First-principles data

Task: estimate the ωB97M-V//ωB97X-D3(BJ) result for loss of neutral NiPr2 from AsH2(NiPr2)⁻ to form AsH2⁻ in the gas phase (remark: not checked against measurements; the ion is at best metastable).
Answer: dissociation energy (T = 0 K) 0.34 eV

Q: What does ωB97M-V//ωB97X-D3(BJ) give for the gas-phase dissociation Ti(OMe)4(OMe2)⁻ → Ti(OMe)3(OMe2) + OCH3⁻ (remark: not checked against measurements)?
A: The dissociation energy (T = 0 K) is 2.80 eV.

Q: What does ωB97M-V//ωB97X-D3(BJ) give for the gas-phase dissociation Se(SMe)2⁺ → Se(SMe) + SMe⁺ (rearranged) (remark: not checked against measurements)?
A: The dissociation energy (T = 0 K) is 1.91 eV.

Q: What does ωB97M-V//ωB97X-D3(BJ) give for the gas-phase dissociation ZrCl3(hfac)⁻ → ZrCl2(hfac) + Cl⁻ (hfac: hexafluoroacetylacetonato) (remark: not checked against measurements)?
A: The dissociation energy (T = 0 K) is 3.20 eV.

Q: What does ωB97M-V//ωB97X-D3(BJ) give for the gas-phase dissociation Mg(SiMe3)2⁺ → Mg(SiMe3) + SiMe3⁺ (remark: not checked against measurements)?
A: The dissociation energy (T = 0 K) is 1.80 eV.

Task: estimate the ωB97M-V//ωB97X-D3(BJ) result for rearranged MoCl5(NiPr2)⁺ → MoCl5⁺ + NiPr2 (gas phase) (remark: not checked against measurements; the ion is at best metastable).
Answer: dissociation energy (T = 0 K) 2.24 eV

Q: What does ωB97M-V//ωB97X-D3(BJ) give for the gas-phase dissociation MoO2(NH2)(iPr-amd)⁻ → MoO2(NH2) + iPr-amd⁻ (iPr-amd: N,N'-diisopropylacetamidinato) (remark: not checked against measurements)?
A: The dissociation energy (T = 0 K) is 2.93 eV.

Q: What does ωB97M-V//ωB97X-D3(BJ) give for the gas-phase dissociation SiCl2(PMe3)⁻ (in loosely held pieces) → SiCl(PMe3) + Cl⁻ (remark: not checked against measurements)?
A: The dissociation energy (T = 0 K) is 1.11 eV.

Q: What does ωB97M-V//ωB97X-D3(BJ) give for the gas-phase dissociation Pt(CO)2(NMe3)⁺ → Pt(CO)2 + NMe3⁺ (remark: not checked against measurements)?
A: The dissociation energy (T = 0 K) is 1.32 eV.

Task: estimate the ωB97M-V//ωB97X-D3(BJ) result for the gas-phase dissociation La(NMe2)2(OH)⁺ → La(NMe2)2 + OH⁺ (remark: not checked against measurements).
Answer: dissociation energy (T = 0 K) 11.70 eV

Q: What does ωB97M-V//ωB97X-D3(BJ) give for the gas-phase dissociation MoCl(NCMe)2⁻ → Mo(NCMe)2 + Cl⁻ (NCMe: acetonitrile) (remark: not checked against measurements; the ion may have a lower form)?
A: The dissociation energy (T = 0 K) is 2.47 eV.

Task: estimate the ωB97M-V//ωB97X-D3(BJ) result for the gas-phase dissociation Zr(OMe)4(SMe2)⁺ → Zr(OMe)4 + Me2S⁺ (remark: not checked against measurements).
Answer: dissociation energy (T = 0 K) 1.08 eV

Q: What does ωB97M-V//ωB97X-D3(BJ) give for the gas-phase dissociation Hf(OMe)4(py)⁻ → Hf(OMe)4⁻ + pyridine (py: pyridine) (remark: not checked against measurements)?
A: The dissociation energy (T = 0 K) is 1.94 eV.

Task: estimate the ωB97M-V//ωB97X-D3(BJ) result for the gas-phase dissociation VHEt3⁻ → VHEt2⁻ (rearranged) + C2H5 (remark: not checked against measurements; unsure, as CCSD(T) disagrees).
Answer: dissociation energy (T = 0 K) 2.51 eV

Task: estimate the ωB97M-V//ωB97X-D3(BJ) result for the unimolecular decomposition of the free WF5(NiPr2) cation to F + WF4(NiPr2)⁺ (remark: not checked against measurements; the ion is at best metastable).
Answer: dissociation energy (T = 0 K) 2.88 eV

Task: estimate the ωB97M-V//ωB97X-D3(BJ) result for the gas-phase dissociation NiH(iPr-amd)⁻ → NiH + iPr-amd⁻ (iPr-amd: N,N'-diisopropylacetamidinato) (remark: not checked against measurements).
Answer: dissociation energy (T = 0 K) 2.15 eV

Q: What does ωB97M-V//ωB97X-D3(BJ) give for the gas-phase dissociation Hf(CF3)(NMe2)3⁻ → Hf(CF3)(NMe2)2 + NMe2⁻ (remark: not checked against measurements; the ion is at best metastable; a dipole-bound anion wouldn't show in this basis)?
A: The dissociation energy (T = 0 K) is 3.71 eV.

Task: estimate the ωB97M-V//ωB97X-D3(BJ) result for the gas-phase dissociation VCl3(NEt2)⁺ → VCl2(NEt2)⁺ + Cl (remark: not checked against measurements; the double hybrid and the other functionals disagree; the ion is at best metastable).
Answer: dissociation energy (T = 0 K) 2.73 eV

Q: What does ωB97M-V//ωB97X-D3(BJ) give for the gas-phase dissociation Pd(MeCp)(allyl)⁻ (rearranged) → Pd(allyl) + MeCp⁻ (remark: not checked against measurements)?
A: The dissociation energy (T = 0 K) is 1.88 eV.

Task: estimate the ωB97M-V//ωB97X-D3(BJ) result for the gas-phase dissociation NbCl5(NMe3)⁺ (in loosely held pieces) → NbCl5⁺ + NMe3 (remark: not checked against measurements).
Answer: dissociation energy (T = 0 K) 2.89 eV